Simulation summary

[PBEsol] Ru5Pt [Pmmn, orthorhombic], +1.5% (001) biaxial strain, out-of-plane dimension fixed: calculated energy gap = 0.0 eV
[HSE06@PBE] ordered W0.5Mo0.5O3, ultrathin sheet: calculated energy gap = 2.9 eV